DFT results

monoclinic Ag2Mg3Sr2 [C2/m] was studied in DFT (PBEsol), where its DOS within ~0.4 eV of EF equals 0.542 states/eV per atom.
A neutral Cu vacancy in YCuSi [Pmmm] (24-atom cell) was studied in DFT (PBEsol), where its DOS within ~0.4 eV of EF equals 0.526 states/eV per atom.
Within HSE06 hybrid DFT, a neutral Ni vacancy in Ti2CoNiSi2 [Pmc21] (24-atom cell) (remark: doubtful: the average over energy may be far from the value at the Fermi level itself, and can even change the other way) is found to have a DOS within ~0.4 eV of EF of 0.463 states/eV per atom.
A neutral vacant vanadium site (Va_V) in hexagonal VTa4N5 [P-6m2] (supercell of 40 atoms) was studied in BEEF-vdW, where its DOS within ~0.4 eV of EF equals 0.260 states/eV per atom, its electron spin polarization in an energy window around EF equals 25.67 %, its M_tot per cell equals 1.592 Bohr magnetons and its largest local spin magnetic moment μ_spin equals 0.540 Bohr magnetons.
Within r2SCAN meta-GGA, tetragonal WNb3 [P4/mmm] is found to have a DOS within ~0.4 eV of EF of 1.074 states/eV per atom.
Within rVV10, arsenic substituting for selenium (As_Se) (next to 1 Mn and 2 P) in monoclinic MnPSe4 [C2/m] (1/24 substitution) is found to have a DOS within ~0.4 eV of EF of 0.375 states/eV per atom, an electron spin polarization in an energy window around EF of -13.60 %, a M_tot per cell of 13.34 Bohr magnetons and a largest local spin magnetic moment μ_spin of 2.676 Bohr magnetons.
Within HSEsol, orthorhombic CuAg5Mg2 [Pbam] is found to have a DOS within ~0.4 eV of EF of 0.236 states/eV per atom.
Within r2SCAN+SOC, a neutral vacant germanium site (Va_Ge) (site 2 of 3) in tetragonal Cu3PdLa2Ge4 [P-4m2] (supercell of 30 atoms) is found to have a DOS within ~0.4 eV of EF of 0.434 states/eV per atom.
Within DFT (PBEsol), Mg substituting for Li in LiNi2P2 [I4/mmm] (1 in 5) is found to have a DOS within ~0.4 eV of EF of 0.494 states/eV per atom.
Bismuth substituting for antimony (Bi_Sb) (site 3 of 3) in monoclinic Mo2Sb3 [C2/m] (1/18 substitution) was studied in HSEsol (remark: doubtful: the average over energy may be far from the value at the Fermi level itself, and can even change the other way), where its DOS within ~0.4 eV of EF equals 0.328 states/eV per atom.
Palladium substituting for silicon (Pd_Si) in C54 TiSi2 [Fddd] (1/24 substitution) was studied in SCAN+rVV10, where its DOS within ~0.4 eV of EF equals 0.427 states/eV per atom.
Within vdW-DF3-opt2, the neutral scandium self-interstitial (Sc_i) in hexagonal Sc8Se [P-62m] (supercell of 27 atoms) is found to have a DOS within ~0.4 eV of EF of 1.275 states/eV per atom.
FePd8Cu2 [C2/m] was studied in HSE06 hybrid DFT, where its DOS within ~0.4 eV of EF equals 0.393 states/eV per atom, its electron spin polarization in an energy window around EF equals -48.24 % and its largest local spin magnetic moment μ_spin equals 3.885 Bohr magnetons.
orthorhombic PtFeCaSr3O8 [Amm2] was studied in r2SCAN meta-GGA, where its DOS within ~0.4 eV of EF equals 0.295 states/eV per atom, its electron spin polarization in an energy window around EF equals 4.35 % and its largest local spin magnetic moment μ_spin equals 3.381 Bohr magnetons.
Magnesium substituting for zinc (Mg_Zn) (6-fold site) in hexagonal Zn2Sc [P6_3/mmc] (1/24 substitution) was studied in DFT (PBEsol), where its DOS within ~0.4 eV of EF equals 0.867 states/eV per atom.
Within DFT (PBEsol), chromium substituting for tantalum (Cr_Ta) in WC-type TaN (1/18 substitution) is found to have a DOS within ~0.4 eV of EF of 0.166 states/eV per atom.
A neutral interstitial hydrogen atom (H_i) in hexagonal Rh6CaAs4 [P-6m2] (supercell of 33 atoms) was studied in HSE06 hybrid DFT, where its DOS within ~0.4 eV of EF equals 0.342 states/eV per atom.
Within HSE06 hybrid DFT, Mn2FePtNi4Pd4 [P1] is found to have a DOS within ~0.4 eV of EF of 0.283 states/eV per atom, an electron spin polarization in an energy window around EF of -16.21 % and a largest local spin magnetic moment μ_spin of 4.288 Bohr magnetons.
AuAg3In [R3m] was studied in r2SCAN+rVV10, where its DOS within ~0.4 eV of EF equals 0.300 states/eV per atom.
Within r2SCAN meta-GGA, rhombohedral Zr3Y5N8 [R-3m] is found to have a DOS within ~0.4 eV of EF of 0.207 states/eV per atom.
Within r2SCAN meta-GGA, monoclinic Yb3LaS6 [P2_1/m] (remark: doubtful) is found to have a DOS within ~0.4 eV of EF of 3.247 states/eV per atom.
Within HISS, a neutral interstitial hydrogen atom (H_i) in orthorhombic Cu10ZrSr [Pmmm] (supercell of 24 atoms) is found to have a DOS within ~0.4 eV of EF of 0.334 states/eV per atom.
Within r2SCAN+D3(BJ), cubic CuPtScMg [F-43m] is found to have a DOS within ~0.4 eV of EF of 0.527 states/eV per atom.
Sulfur substituting for phosphorus (S_P) in monoclinic Pt6Y2P [C2/m] (dopant: S, 25%) was studied in r2SCAN meta-GGA, where its DOS within ~0.4 eV of EF equals 0.378 states/eV per atom.
Within DFT (PBEsol), AlB2-type ScB2 [P6/mmm] is found to have a DOS within ~0.4 eV of EF of 0.297 states/eV per atom.
Within r2SCAN+SOC, a neutral vacant aluminum site (Va_Al) (12-fold site) in rhombohedral Al7In6 [R-3m] (supercell of 26 atoms) is found to have a DOS within ~0.4 eV of EF of 0.390 states/eV per atom.
Within MS-PBEl, Li substituting for Pt (next to 11 Pt and 1 Ti) in TiPt8 [I4/mmm] (12.5% Li) is found to have a DOS within ~0.4 eV of EF of 0.703 states/eV per atom.
Within DFT-LDA, a neutral Ge vacancy in CoAl6Ge2 [P31m] (27-atom cell) is found to have a DOS within ~0.4 eV of EF of 0.328 states/eV per atom.
Within AM05, selenium substituting for phosphorus (Se_P) (3-fold site) in hexagonal NiVP [P-62m] (1/9 substitution) is found to have a DOS within ~0.4 eV of EF of 0.957 states/eV per atom.
Within r2SCAN meta-GGA, NiAs-type AlP is found to have a DOS within ~0.4 eV of EF of 0.151 states/eV per atom.
Within rVV10+U, a neutral interstitial oxygen atom (O_i) in rhombohedral Al8ZnNi6 [R-3] (supercell of 60 atoms) (remark: doubtful) is found to have a DOS within ~0.4 eV of EF of 0.317 states/eV per atom.
Within r2SCAN meta-GGA, cubic GaCoSc2 [Fm-3m] (remark: not the ground state; doubtful: the average over energy may be far from the value at the Fermi level itself, and can even change the other way) is found to have a DOS within ~0.4 eV of EF of 0.464 states/eV per atom.